* formation of neutral [Co(OH)2(H2O)4] and H⁺ from the [Co(OH)(H2O)5]⁺ cation in water: PBE0-D3(BJ)/SMD//B3LYP-D4 with 12 explicit outer waters (remark: the same calculation in ωB97M-V/SMD missed its lab check; the method's mean absolute error on like measurements is 2.2 log units) acid dissociation exponent at 25 °C 9.0
* polar orthorhombic HfO2 (space group 29) with cation-site Ba at 3.12% and compensating O vacancies on 1.56% of the O sublattice, single-domain (001) epitaxial film at -2% in-plane biaxial strain, single Hf31BaO63 SQS, 1 ∥ long axis, 3 ∥ polarization defined relative to the fluorite phase: r2SCAN (remark: not checked against measurements) e33 piezoelectric coefficient -0.70 C/m², e31 piezoelectric coefficient -1.03 C/m², e32 piezoelectric coefficient -1.57 C/m², e15 piezoelectric coefficient -0.09 C/m², e24 piezoelectric coefficient 0.68 C/m²
* Zn+Ti co-substituted AlN in the zinc blende structure (cation site fractions: Zn 12.5%, Ti 12.5%), fully relaxed Al36Zn6Ti6N48 supercell, one special quasi-random structure: r²SCAN+rVV10 cell volume divided by the number of cation sites 21.56 Å³
* the aqueous conversion of [Co(SO4)(H2O)5]⁺ (octahedral, singlet, ligand bound by 1 sulfuryl O) to [Co(SO4)(H2O)4]⁺ (octahedral, singlet, ligand bound by 2 sulfuryl O), balanced by liquid water; ligand, in any protonation state: sulfate: PBE0-D3(BJ)/SMD//B3LYP-D4 with no outer waters (remark: not checked against measurements) standard Gibbs free energy change at 25 °C 2.8 kJ mol⁻¹
* amorphous SiO2 slab bearing 4.1 OH per square nanometer of surface, band of the Si-O stretch of OH bonded to Si (mixed with the motion of the slab's own bonds; symmetric Si-O stretch of OH bonded to Si; the lower in wavenumber of 2 such; one mode per cell) at the reacting site after the step O-H* + SiMe3Cl → O-SiMe3* + HCl, lateral cell size 1.5 nm²: rev-vdW-DF2 (remark: such values missed their lab check in r2SCAN+rVV10; one small patch, and a learned potential made the glass; the product may have lower forms) harmonic frequency 922 cm^-1
* gaseous RuF2(NH2)⁻, triplet, anion of: amidodifluororuthenium: ωB97X-D3(BJ) centre-to-ligand Ru–F distance 1.933 angstrom, distance between the ruthenium and nitrogen atoms 1.937 angstrom, F–Ru–F angle 160 deg, F-Ru-N bond angle (min.) 96 deg, largest F–Ru–N bond angle 104 deg
* Ag_2 cluster adsorbed on Pt(111), minimum-energy configuration found, non-reacted with the surface: r²SCAN+rVV10 (remark: this method missed its lab check; the program warned about an electronic state) cluster binding energy per atom vs. separated adatoms on the surface (positive = bound) 0.02 eV, detachment energy of one atom to an isolated adatom 0.04 eV, E_f/atom, referenced to the bulk metal 0.09 eV, binding energy per atom relative to free atoms (positive = bound) 3.08 eV
* freestanding 1T-PtS2 monolayer with one Sb adatom: HSE06 (remark: such sites, shapes and spins missed their lab check) Sb atom height h relative to the outer atomic plane of the sheet at charge +1 2.45 angstrom, atomic charge of Sb by Bader partitioning, total charge +1 0.64 e, total spin magnetisation (q = 0) 1 μB, distance from Sb to the nearest S atom, charge state q = 0 2.40 angstrom, atomic charge of Sb by Bader partitioning, total charge 0 0.82 e, total spin magnetisation (q = -1) 0.0 μB